DFT results

formula & space group & system & theory & remark & result \\
\hline
Mg3BN3 & P63/m & (0001) surface, 4.5 Å film & sX-LDA & - & computed band gap Eg 2.47 eV \\
LaIrPtSi2 & P4/nmm & - & HSE06 & - & average DOS within approximately ±0.2 eV of the Fermi level 0.235 states/eV per atom \\
Na2PtS2 (010) surface & Immm, no. 71 & slab thickness = 9.9 Å & LDA & - & computed band gap Eg 0.00 eV \\
HfAg7Au & Imm2 & - & MACE-MPA-0 (machine-learned potential) & - & E_f -0.01 eV/atom \\
CoNi2Cu & I-4m2, no. 119 & neutral Cu_Ni defect (site 1 of 2), pure-element reservoirs, 36-atom supercell & BEEF-vdW & doubtful: it includes the strain energy of another functional's geometry & defect formation energy 0.27 eV \\
In3Se2S & P3m1, no. 156 & neutral V_In defect (site 1 of 6), pure-element reservoirs, 36-atom supercell & rVV10 & - & defect formation energy 2.56 eV \\
NiAg2Zn5 (100) surface & I4/mmm, no. 139 & slab thickness = 4.0 Å & HSE06 & doubtful: it includes the strain energy of another functional's geometry & surface energy σ 0.97 J/m² \\
In2Ga2N3As (010) surface & Cm, no. 8 & slab thickness = 8.5 Å & r2SCAN & - & surface energy σ 0.56 J/m² \\